Simulation summary

| Compound | Functional | Remark | E_max(proposed path) − E(adsorbed reactant) [eV] | E_max of the proposed path vs. gas-phase reactant [eV] |
|---|---|---|---|---|
| the reaction Al(CH3)2Cl* → Al(CH3)2* + Cl* on Al/Co-terminated CoAl(110) | RPBE//rev-vdW-DF2 | it probably has a faster way to split; no saddle was found on the path | 0.00 | -0.54 |